Computed values

crystal; space group; method; remark; onset of direct absorption at 1 per μm [eV]; calculated onset above band gap [eV]; onset of direct absorption at 10 per μm [eV]; direct absorption at 589 nm [per μm]; efficiency of an ideal solar cell 0.5 μm thick by direct absorption [%]
lithium oxide Li2O2; Pnma; r2SCAN shifted to the HSE06 gap; -; 5.37; 1.07; 8.87; 0.00; 0.0
Cs2SrH2Cl2; I4/mmm; r2SCAN+rVV10 shifted to the HSE06 gap; -; 4.75; 0.01; 5.41; 0.00; 0.0
CmIrH6; R-3m; r2SCAN shifted to the HSE06 gap; -; 3.18; 0.16; 3.71; 0.00; 2.8
FeSeO4Cl; P4/nmm; r2SCAN+U shifted to the HSE06 gap; -; 3.55; 0.14; 3.73; 0.00; 1.1
sodium nickel cobalt fluoride Na2NiCoF6; P21/c; r2SCAN+U shifted to the HSE06 gap; -; 6.37; 1.26; 6.57; 0.00; 0.0
potassium silver indium chloride KAg2InCl6; R3; r2SCAN+rVV10 shifted to the HSE06 gap; -; 3.93; 0.71; 4.79; 0.00; 0.6
rubidium indium zirconium fluoride RbInZrF6; P-31c; r2SCAN shifted to the HSE06 gap; -; 3.27; 0.00; 3.46; 0.00; 2.4
cesium samarium oxide CsSmO2; P63/mmc; r2SCAN shifted to the HSE06 gap; 4f levels left out; 4.42; 0.19; 5.42; 0.00; 0.0
copper magnesium platinum oxide CuMgPtO4; Imma; r2SCAN shifted to the HSE06 gap; -; 3.27; 0.11; 3.40; 0.00; 2.4
cesium sodium tin fluoride CsNaSnF6; P312; r2SCAN shifted to the HSE06 gap; -; 8.18; 0.34; 8.55; 0.00; 0.0
WO2F2; Pmc21; r2SCAN+rVV10 shifted to the HSE06 gap; -; 5.16; 1.37; 5.21; 0.00; 0.0
PmO(OH); P21/m; r2SCAN shifted to the HSE06 gap; 4f levels left out; 5.92; 0.50; 6.24; 0.00; 0.0
lithium barium neptunium oxide LiBaNpO5; C2/c; r2SCAN shifted to the HSE06 gap; -; 3.41; 0.37; 4.09; 0.00; 1.4
double perovskite TiCoPr2O6; -; r2SCAN+U shifted to the HSE06 gap; 4f levels left out; 3.96; 0.19; 4.27; 0.00; 0.0
cesium europium magnesium fluoride Cs4EuMg3F12; R-3m; r2SCAN shifted to the HSE06 gap; -; 4.30; 1.20; 4.56; 0.00; 0.1
NbTa2O7F; Cmmm; r2SCAN shifted to the HSE06 gap; -; 4.03; 0.82; 4.28; 0.00; 0.0
sodium terbium oxide NaTbO2; I41/amd; r2SCAN shifted to the HSE06 gap; 4f levels left out; 5.71; 0.08; 6.28; 0.00; 0.0
C14H12Br4; P-1; r2SCAN+rVV10 shifted to the HSE06 gap; -; 3.45; 0.31; 3.51; 0.00; 1.3
jarosite-type RbFe3Se2O14H6; -; r2SCAN+U shifted to the HSE06 gap; -; 3.62; 0.33; 4.27; 0.00; 0.9
BiNbO4; C2/c; r2SCAN shifted to the HSE06 gap with spin–orbit coupling; -; 3.55; 0.08; 3.65; 0.00; 1.0
calcium magnesium vanadium oxide CaMg14VO16; P4/mmm; r2SCAN+U shifted to the HSE06 gap; -; 5.08; 2.01; 5.14; 0.00; 0.1
barium gadolinium gallium sulfide Ba2GdGaS5; P-1; r2SCAN+rVV10 shifted to the HSE06 gap; -; 3.70; 0.73; 4.05; 0.00; 0.7
Rb2MgMnBr6; R-3m; r2SCAN+U+rVV10 shifted to the HSE06 gap; -; 5.05; 0.83; 5.32; 0.00; 0.0
Rb2PbO6H6; R-3; r2SCAN shifted to the HSE06 gap; -; 4.11; 0.33; 4.93; 0.00; 0.0